Within DFT (LDA), VFeCoGa (space group F-43m) (-0.8% biaxial strain in the (001) plane) is found to have a calculated band gap E_g of 0.00 eV.
In the lab, unstrained Ga2S3 (Cc) shows a band gap of 3.2 eV. hexagonal Ga₂S₃ (+2% biaxial strain in the (11-20) plane, other dimensions held) was studied in HSEsol, where its calculated band gap E_g equals 2.73 eV.
Within DFT-HSE06, orthorhombic GaBiO₄ (space group Cmmm) is found to have a calculated band gap E_g of 1.09 eV.
Within LDA (VWN), GeSiO4 (space group Cmmm) (on the lattice of SnSiO4) is found to have a calculated band gap E_g of 1.14 eV.
rhombohedral BiAlF₆ (space group R3̄) (at 16 GPa) was studied in DFT-HSE06, where its calculated band gap E_g equals 6.74 eV.
Within DFT-HSE06, Na3MnH6 (space group R-3) is found to have a calculated band gap E_g of 2.51 eV.
CoPd5 (space group P-62m) (+2.25% biaxial strain in the (10-10) plane, other dimensions held) was studied in DFT-HSE06, where its calculated band gap E_g equals 0.00 eV.
Within DFT-PBEsol, orthorhombic Ga₂AlP₂Sb (space group Imm2) is found to have a calculated band gap E_g of 0.68 eV.
Within DFT-HSE06, tetragonal Ba₂CoAuN (space group P4/mmm) (at 4.5 GPa) is found to have a calculated band gap E_g of 0.00 eV.
Within DFT-r2SCAN, trigonal Hf₂As₂Se (space group P3̄m1) (remark: doubtful: the gap is so narrow that the bands may be crossed or inverted) is found to have a calculated band gap E_g of 0.02 eV.
Within evGW0@r2SCAN, Ba2Sr2P2O (space group I4/mmm) is found to have a calculated band gap E_g of 1.44 eV.
Within DFT-PBEsol, Sc4GaC2Sb (space group P-6m2) (on the lattice of Sc4SnC2Sb) is found to have a calculated band gap E_g of 0.00 eV.
Within evGW@r2SCAN, trigonal ordered ZnS₀.₂₅Se₀.₇₅ (space group P3m1) (-1% biaxial strain in the (0001) plane) is found to have a calculated band gap E_g of 3.09 eV.
Within HISS, orthorhombic TiW₃B₄ (space group Pmm2) is found to have a calculated band gap E_g of 0.00 eV.
tetragonal BaMgSbF (space group P4/nmm) was studied in N12-SX, where its calculated band gap E_g equals 1.45 eV.
trigonal Ba₃Se₂Te (space group P3̄m1) (on the lattice of Sr3Se2Te) was studied in DD-RSH-CAM, where its calculated band gap E_g equals 2.37 eV.